Simulation summary

La₂(SO₄)(SeO₃)₂ (C2/c, #15); r²SCAN; formation energy -2.17 eV/atom